Simulation summary

r²SCAN run on YGa3Al2N6 [Cm] finished: theoretical lowest direct bandgap = 2.615 eV
r²SCAN run on hcp Ag, -1.2% (0001) biaxial strain finished: lowest zone-centre optic mode frequency (negative when imaginary) = 64.22 cm⁻¹
HSE06@PBE run on MoSeTe [#186] finished: theoretical band-gap energy = 0.94 eV
LDA run on cubic Sc2O3 (remark: doubtful) finished: directional harmonic mean hole mass ⟨1/mh*⟩⁻¹ = 1.644 m₀
CHGNet 0.3.0 (machine-learned potential) run on Ce2SnS5 [#55], +1% (100) biaxial strain (remark: doubtful: it relaxed to a cell whose proportions differ from the given one's by over 8%) finished: average volume per atom = 22.5 Å³ per atom
PBEsol run on γ-TiH [#131], -2.4% (001) biaxial strain finished: average volume per atom = 9.4 Å³ per atom
PBE run on W4Se3Te5 [P3m1], +0.8% biaxial strain in the (0001) plane finished: directional harmonic mean hole mass ⟨1/mh*⟩⁻¹ = 1.259 m₀
PBE run on PbSi3C2Ge2 [#6], -1% strain applied along the [001] axis finished: a-axis length = 6.257 Å, b-axis length = 3.215 Å, c-axis lattice parameter = 14.09 Å, volumetric mass density = 5.493 g/cm^3, average nearest-neighbour interatomic distance = 2.130 Å, d_min(Si–first shell) = 1.846 Å
PBEsol run on Ti2AuCuSi4 [P-4m2], at 15 GPa finished: electronic density of states near the Fermi level (within about 0.2 eV) = 0.432 states/eV per atom
SevenNet-l3i5 (machine-learned potential) run on PdPt3SiGe3 [#6] finished: average volume per atom = 16.5 Å³ per atom
MACE-MPA-0 (machine-learned potential) run on WVO4 [#65] (remark: doubtful: it relaxed to a cell whose proportions differ from the given one's by over 8%; without LO-TO splitting) finished: ω_max(Γ) = 786 cm⁻¹
LDA run on Cs2HgF4 [I4/mmm] finished: enthalpy of formation = -2.40 eV atom⁻¹
PBEsol run on BaAl2TiO6 [#155] finished: directional harmonic mean hole mass ⟨1/mh*⟩⁻¹ = 0.966 m₀
PBEsol run on ErTaO2S2 [#166] finished: magnetic moment per atom = 0.45 Bohr magnetons per atom
SevenNet-0 (machine-learned potential) run on ordered CdHf0.5Zr0.5O3 [#87] finished: enthalpy of formation = -2.39 eV atom⁻¹
PBE run on ordered In0.75Al0.25N [#160] finished: a-axis length = 3.453 Å, c-axis lattice parameter = 34.13 Å, volumetric mass density = 6.044 g/cm^3, average nearest-neighbour interatomic distance = 2.071 Å, d_min(Al–first shell) = 1.875 Å, longest Al–X distance (X = first-shell neighbor) = 2.062 Å
PBE run on InGaAlP3 [#8], -1.5% strain applied along the [010] axis finished: low-frequency dielectric constant = 12.5
PBE run on erniggliite (Tl2As2SnS6), +2.4% (0001) biaxial strain, out-of-plane dimension fixed finished: me* = 0.63 m₀
PBEsol run on Ba3ZrTi2O9 [#35], +1.6% (100) biaxial strain finished: longest Ba–X distance (X = first-shell neighbor) = 3.025 Å, strain perpendicular to the (100) plane = -0.887 %
PBEsol run on NaCuSe [P4/nmm] finished: lowest zone-centre optic mode frequency (negative when imaginary) = 52.60 cm⁻¹
PBE run on Hf3NbO8 [#25] (remark: doubtful) finished: electronic density of states near the Fermi level (within about 0.4 eV) = 0.311 states/eV per atom
vdW-DF run on Pt3CoGeSi3 [#6], pressure: 5 GPa finished: electronic density of states near the Fermi level (within about 0.2 eV) = 0.267 states/eV per atom
PBEsol run on ordered Mg0.125Zn0.125Hg0.75Se0.125S0.125Te0.75 [#160] finished: a-axis length = 8.920 Å, c-axis lattice parameter = 21.93 Å, volumetric mass density = 7.153 g/cm^3, average nearest-neighbour interatomic distance = 2.637 Å, d_min(S–first shell) = 2.350 Å, longest S–X distance (X = first-shell neighbor) = 2.646 Å
r²SCAN+rVV10 run on TaMoS3Se [#156], +1.6% (0001) biaxial strain finished: electronic density of states near the Fermi level (within about 0.2 eV) = 0.405 states/eV per atom, E(ε) − E(0) = 7.768 meV/atom, mean in-plane stress σ∥ (positive = tensile) = 4.009 GPa